DFT results

bare AlN(10-10) surface, surface Al atom (bonded to 3 N, and to N of the adsorbate; level with the adsorbate-free surface's top heavy atom) beside reacted SiMe3(NHSiMe3) (split into C5H16NSi2 (on Al and N) and CH3 (on Al)), coverage 0.59 per nm² by PBEsol ΔSCF on r2SCAN+rVV10 geometries (remark: its lab check passed, but had no case like this; its calibration, in a metal, may not carry over; other products may be lower) => core-level Al 2p3/2 binding energy (from the vacuum level of the adsorbate-free surface, calibrated to one measured line) 77.76 eV
bare Al(111), surface Al atom (bonded to 8 Al, and to C of the adsorbate; 0.2 Å above the adsorbate-free surface's top heavy atom) beside intact adsorbed HCOOH, coverage 0.91 per nm² by r2SCAN ΔSCF on r2SCAN+rVV10 geometries (remark: its lab check passed, but had no case like this) => core-level Al 2p3/2 binding energy (from the Fermi level, calibrated to one measured line) 72.59 eV, core-level Al 2p3/2 binding-energy shift (relative to the substrate's own line) -0.06 eV, initial-state part of the Al 2p3/2 shift (relative to the substrate's own line) -0.14 eV, final-state (screening) part of the Al 2p3/2 shift (relative to the substrate's own line) 0.08 eV